Computed values

When Zn_Ga–Cd_Ga in cubic gallium phosphide (charge -1, spin 1/2, about Cs symmetry, nucleus: P with 4 Ga at 2.36 to 2.37 Å, 7.55 Å from the atom with the most spin) is calculated with PBEsol on HSE06 geometries (remark: the isotropic part lacks core polarization; in a test radical the isotropic part was over 25% off the all-electron value), the A_iso(³¹P) is 11.8 MHz and the dipolar ³¹P hyperfine coupling T (A∥ = A_iso + 2T) is 11.0 MHz.